Computed values

Q: What does optPBE-vdW give for KCO2H in Cmcm (-2% biaxial strain in the (100) plane) (remark: doubtful)?
A: The hole mass (harmonic mean over directions) is 4.977 m_e.

Q: What does r2SCAN+D3(BJ) give for C4H5N3O5 in P-1, #2 (-3.6% biaxial strain parallel to (001)) (remark: doubtful)?
A: The hole mass (harmonic mean over directions) is 5.077 m_e.

Q: What does HLE16 give for Ga2SiSe in I-42d, #122?
A: The hole mass (harmonic mean over directions) is 0.322 m_e and the median energy of the optical transitions is 4.074 eV.

Q: What does r2SCAN+D3(BJ) give for ordered W0.5Mo0.5S0.5Se1.5 in Pm, #6?
A: The hole mass (harmonic mean over directions) is 0.847 m_e.

Task: estimate the r2SCAN+D3(BJ) result for C15H15N3O2 in P-1, #2 (under 4 GPa).
Answer: hole mass (harmonic mean over directions) 2.179 m_e

Q: What does PBEsol give for ZrLaSbO6 in P312, #149 (remark: doubtful)?
A: The hole mass (harmonic mean over directions) is 2.189 m_e.

Task: estimate the r2SCAN result for FePSe in P21/c, #14 (ε_[001] = -1.5%, uniaxial) (remark: doubtful: the gap is so narrow that the bands may be inverted).
Answer: hole mass (harmonic mean over directions) 1.085 m_e

Task: estimate the MGGAC result for C5H11NO2 in P21/c (at 6 GPa) (remark: doubtful).
Answer: hole mass (harmonic mean over directions) 3.201 m_e

Q: What does LDA give for ordered BaS0.25Se0.75 in R-3m, #166?
A: The hole mass (harmonic mean over directions) is 0.486 m_e.

Task: estimate the r2SCAN result for Al2GaP3 in Cc, #9 (ε_[100] = -2%, uniaxial).
Answer: hole mass (harmonic mean over directions) 0.335 m_e, energy relative to the unstrained cell 3.690 meV/atom and uniaxial stress, positive in tension -2.829 GPa

Q: What does WC give for ScKS2 in P63/mmc, #194?
A: The hole mass (harmonic mean over directions) is 0.556 m_e.

Q: What does HSE06+D3(BJ) give for C8H18N2O4 in C2/m, #12 (under 2 GPa) (remark: doubtful)?
A: The hole mass (harmonic mean over directions) is 3.262 m_e.